AuBaLaTe₃ [P2₁/m]; PET-OMAD-S (machine-learned potential); shear modulus (Hill average): 13.53 GPa; Young's modulus (Hill average): 35.65 GPa; Poisson's ratio (Hill average): 0.318; longitudinal speed of sound in a polycrystal: 2.719 km/s; transverse speed of sound in a polycrystal: 1.406 km/s; elastic Debye temperature: 143.8 K
CaCuSi₂ [P6₃/mmc]; DFT-PBEsol (remark: without LO-TO splitting); highest zone-center phonon frequency: 317 cm-1
NV₂ [Pnnm]; HSEsol; density of states within about 0.2 eV of the Fermi level: 0.429 states/eV per atom
delta′-NNb; PET-OMat-S (machine-learned potential); lowest optical phonon at the zone centre (negative if imaginary): 183.2 cm⁻¹
AsRuTe [P2₁/c], shear strain of +3.6% between the [100] and [010] directions; DFT-HSE06; mean distance to the nearest neighbour: 2.485 Å; shortest distance from Te to its first shell of neighbours: 2.619 Å; longest distance from Te to its first shell of neighbours: 2.693 Å
Al₅AsN₂P₂ [R3m], uniaxially strained by -2% along [1-100]; optB88-vdW; density of states within about 0.2 eV of the Fermi level: 0.044 states/eV per atom
Hf₂IrPd [Fm-3m], with the lattice vectors of Hf₂MnIr; DFT-r2SCAN; density of states within about 0.2 eV of the Fermi level: 0.685 states/eV per atom
Hf₅Ta₂ [I4/mmm]; r2SCAN-L; volume: 21.3 Å³/atom
Y2PtIn [P4/mmm]; DFT-PBEsol; lowest optical phonon at the zone centre (negative if imaginary): 72.01 cm⁻¹
Rb2Na2STe [P4mm]; PET-OMat-S (machine-learned potential); bulk modulus: 18 GPa
ordered Rb₀.₅Li₀.₅O [P6₃/mmc]; DFT-PBEsol; static dielectric constant: 9.4
CsAlTe2 [C2/c]; DFT-r2SCAN; formation energy: -1.02 eV/atom